{"formula": "ordered Sc₂S₂Te₀.₅Se₀.₅", "sg": "Imm2, orthorhombic", "xc": "DFT-PBEsol", "m_e* [m0]": 2.29}